First-principles data

| crystal | space group | case | functional | result |
|---|---|---|---|---|
| tetragonal Ce$_{2}$Cu$_{2}$Mg | P4/mbm | - | HSE12s | near-Fermi-level density of states (DOS, window half-width ≈ 0.4 eV) 0.669 states/eV per atom; spin polarisation in the vicinity of the Fermi level 5.25 %; max. atomic spin moment m$_{s}$ 1.036 μ_B |
| tetragonal CuMg$_{4}$O$_{5}$ | I4/mmm | Ag replacing Cu (Ag$_\text{Cu}$), 1 in every 5 substituted | r2SCAN+D3(BJ) | near-Fermi-level density of states (DOS, window half-width ≈ 0.4 eV) 0.097 states/eV per atom; spin polarisation in the vicinity of the Fermi level -49.56 %; net spin magnetization integrated over the cell 4.908 μ_B; max. atomic spin moment m$_{s}$ 0.713 μ_B |
| tetragonal HfNi$_{2}$Si$_{2}$ | I4/mmm | - | PBEsol | near-Fermi-level density of states (DOS, window half-width ≈ 0.4 eV) 0.558 states/eV per atom |
| orthorhombic AlNiO$_{4}$ | Pmmm | - | r2SCAN+SOC | near-Fermi-level density of states (DOS, window half-width ≈ 0.4 eV) 0.474 states/eV per atom; max. atomic spin moment m$_{s}$ 0.353 μ_B; maximum on-site orbital magnetic moment (absolute value) 0.003 μ_B |
| Mg2LaCd3 | Amm2 | - | SCAN | near-Fermi-level density of states (DOS, window half-width ≈ 0.4 eV) 0.547 states/eV per atom |
| CsCl-type AlY | - | - | HSE06 | near-Fermi-level density of states (DOS, window half-width ≈ 0.4 eV) 0.303 states/eV per atom |
| SrSiS3 | Pm-3m | - | rMGGAC | near-Fermi-level density of states (DOS, window half-width ≈ 0.4 eV) 0.335 states/eV per atom |
| tetragonal Ge$_{3}$RhSr | I4mm | - | optB86b-vdW | near-Fermi-level density of states (DOS, window half-width ≈ 0.4 eV) 0.389 states/eV per atom |
| tetragonal Al$_{5}$Fe | I4/mcm | Hg replacing Al (Hg$_\text{Al}$) (2-fold site), 1 in every 40 substituted | PBEsol | near-Fermi-level density of states (DOS, window half-width ≈ 0.4 eV) 0.610 states/eV per atom |
| orthorhombic CoHfSi | Pnma | neutral interstitial Si (Si$_\text{i}$), calculated in a cell of 24 atoms | r2SCAN-L | near-Fermi-level density of states (DOS, window half-width ≈ 0.4 eV) 0.495 states/eV per atom |
| tetragonal Fe$_{2}$GeLa$_{2}$Si | P4mm | neutral antisite Ge on the Si sublattice (Ge$_\text{Si}$), calculated in a cell of 24 atoms | r2SCAN | near-Fermi-level density of states (DOS, window half-width ≈ 0.4 eV) 0.830 states/eV per atom |
| tetragonal Ni$_{6}$PdW | P4/mmm | Pt replacing Pd (Pt$_\text{Pd}$), 1 in every 4 substituted | HSEsol | near-Fermi-level density of states (DOS, window half-width ≈ 0.4 eV) 0.369 states/eV per atom |